{"compound": "breakdown of RuO(CH2CHCHCH2) already adsorbed on ruthenium (0001) into RuO* and CH2CHCHCH2*", "method": "optB88-vdW//rev-vdW-DF2", "remark": "this method puts whole depositions too far uphill", "reaction energy with each species adsorbed separately [eV]": 0.17}
{"compound": "reaction Rh(hfac)* + O* → Rh* + CF3C(O)2CHC(CF3)O* on Rh(111)", "system": "hfac: hexafluoroacetylacetonate", "method": "rev-vdW-DF2", "remark": "this method puts whole depositions too far uphill", "reaction energy with each species adsorbed separately [eV]": 0.90}
{"compound": "*SiH2Cl → *SiH2 + *Cl over Mo(110)", "method": "rev-vdW-DF2", "remark": "not checked against measurements", "reaction energy with each species adsorbed separately [eV]": -0.98}
{"compound": "dimerized Si(100)-(2×1) surface saturated with one H atom per dimer atom", "system": "reaction aniline → NHPh* + H* (by N-H scission, opening one of the surface's Si-Si bonds), 1.18 nm² supercell", "method": "optB88-vdW//r²SCAN+rVV10", "remark": "not checked against measurements", "final-state energy with products adsorbed, relative to reactants at infinite separation [eV]": -0.76}
{"compound": "amorphous SiO2 surface bearing 4.1 OH groups per nm²", "system": "reaction [C4H10O3P]* + Ru(tmm)(CO)3 → [C4H10O3P]Ru(tmm)(CO)2* + CO (Ru(tmm)(CO)3 = tricarbonyl(trimethylenemethane)ruthenium) at a full inhibitor layer of butylphosphonic acid (bound by BuPO3H2 + OH* → PC4H10O3* + H2O; 3.4 per nm²), less one molecule per cell,, 1.45 nm² supercell", "method": "rev-vdW-DF2//r²SCAN+rVV10", "remark": "not checked against measurements; one patch of a glass that a learned potential made; the slab has a lower form", "final-state energy with products adsorbed, relative to reactants at infinite separation [eV]": 0.69, "energy of the separated products relative to the separated reactants [eV]": 0.89}
{"compound": "Ir(111) with a terrace Cl density of 3.9 per nm²", "system": "etch step *IrCl3 + *Cl → IrCl4(g) (the Ir is an adatom, and takes Cl from the terrace), 1.02 nm² surface cell", "method": "RPBE//r²SCAN+rVV10", "remark": "not checked against measurements; the open-shell product is less sure", "overall reaction energy to the desorbed products [eV]": 2.39, "energy to desorb the gaseous product [eV]": 1.96, "product desorption energy from the most stable adsorption geometry found [eV]": 2.21}
{"compound": "clean W(110) surface", "system": "reaction Hf(NMe2)4 → Hf(NMe2)3* + NMe2* (Hf(NMe2)4 = tetrakis(dimethylamido)hafnium) at a full inhibitor layer of ethanol (bound by EtOH → C2H5O* + ½ H2; 6.7 per nm²), 1.48 nm² supercell", "method": "rev-vdW-DF2//r²SCAN+rVV10", "remark": "not checked against measurements; a product has no bond to the surface, and might desorb; the inhibitors move aside, over an unknown barrier", "final-state energy with products adsorbed, relative to reactants at infinite separation [eV]": 2.31}
{"compound": "amorphous HfO2 with 6.7 OH per nm²", "system": "reaction O-H* + SiMe2(nBu)(NMe2) → O-SiMe2(nBu)* + HNMe2 (SiMe2(nBu)(NMe2) = butyl(dimethylamino)dimethylsilane), 1.19 nm² cell", "method": "optB88-vdW//r²SCAN+rVV10", "remark": "not checked against measurements; one patch of a glass that a learned potential made", "final-state energy with products adsorbed, relative to reactants at infinite separation [eV]": -2.20, "energy of the separated products relative to the separated reactants [eV]": -1.22, "ΔE_des (gaseous product) [eV]": 0.97}
{"compound": "SiH4* + Cl* → SiH3* + HCl* on Si-terminated NbSi2(10-12)", "method": "RPBE//rev-vdW-DF2", "remark": "not checked against measurements", "reaction energy with each species adsorbed separately [eV]": 0.85}